{"formula": "dried amorphous SiO2 surface with strained, exposed Si and a free OH density of 1.4 nm⁻²", "case": "surface Si atom (bonded to 4 O, and to O of the adsorbate; 1.5 Å below the adsorbate-free surface's top heavy atom) beside intact adsorbed O3, areal coverage of 0.69 per square nanometer", "xc": "r²SCAN ΔSCF on r²SCAN+rVV10 geometries", "remark": "its lab check passed, but had no case like this; one small patch, and a learned potential made the glass; the surface is metastable, as it has a lower form; less sure, as electrons probably drifted into a level that the hole pulls down", "Si 2p3/2 BE (vs. E_vac of the adsorbate-free surface, one-point calibration to experiment) [eV]": 109.53, "EB(Si 2p3/2) − EB(substrate Si 2p3/2) [eV]": 0.72, "Si 2p3/2 final-state shift vs. the substrate line [eV]": -0.19}
{"formula": "Si(100)-(2×1) with every dimer capped by one OH and one H, the OH groups aligned on one side of the row", "case": "surface Si atom (bonded to O and 2 Si, and to O of the adsorbate; 1.4 Å below the adsorbate-free surface's top heavy atom) beside reacted Co(CO)3(NO) (turned into C3HCoNO4 (with H from the slab, on Si)), areal coverage of 0.85 per square nanometer", "xc": "r²SCAN ΔSCF on r²SCAN+rVV10 geometries", "remark": "its lab check passed, but had no case like this; the surface is metastable, as it has a lower form; other products may be lower", "Si 2p3/2 BE (vs. E_vac of the adsorbate-free surface, one-point calibration to experiment) [eV]": 105.19, "EB(Si 2p3/2) − EB(substrate Si 2p3/2) [eV]": 1.62, "Si 2p3/2 BE shift from the substrate line (initial-state part only) [eV]": 0.91, "Si 2p3/2 final-state shift vs. the substrate line [eV]": 0.71}